Simulation summary

a free-standing (011) film of 12 cation layers cut from polar orthorhombic (Pca21) ZrO2, polar axis c, with 1 × (OH⁻ added on the positive face and H⁺ added on the negative face) per 38 Å² cell
functional: LDA on r²SCAN+rVV10 geometries
remark: not checked against measurements; rough, as the bare film leaves this phase
energy of reaction of the pristine film with H2O, per charge pair formed on its faces (negative if exothermic): -1.550 eV

unsupported (001) nanosheet comprising 8 cationic layers of orthorhombic Pca21-Hf0.5Zr0.5O2, P ∥ c, alternating Hf/Zr planes, 2 H2O(ads) per face and 1 H⁺ moved (P+ face → P− face) per 26 Å²
functional: r²SCAN on r²SCAN+rVV10 geometries
remark: not checked against measurements; rough, as the bare film leaves this phase
E_ads(H2O) per cell vs. the bare slab (negative = favourable): -6.290 eV

free-standing rhombohedral (R3) HfO2(111) slab with 5 cation layers, indexed on a 5.1 × 5.1 × 5.1 Å cell, with 4 H2O taken up on each face per 44 Å² cell, faces named by its polarization as cut
functional: one-shot HSE06 on r²SCAN+rVV10 orbitals and geometries
remark: the same calculation in r2SCAN+rVV10 missed its lab check; the film left that phase as it relaxed, and what it became depends on the search; rough, as the bare film leaves this phase
adsorption energy per H2O relative to the bare film (negative if favorable): -1.000 eV

free-standing (0001) film of 4 cation layers cut from hexagonal (P-3m1) La2O3, Miller indices referred to a 3.9 × 3.9 × 6.1 Å cell, 2×2 surface cell, 5 H2O adsorbed per 53 Å² cell on each surface
functional: r²SCAN on r²SCAN+rVV10 geometries
remark: the same calculation in r2SCAN+rVV10 missed its lab check; the film left that phase as it relaxed, and what it became depends on the search; the phase may yet survive in DFT
adsorption energy per H2O relative to the bare film (negative if favorable): -1.229 eV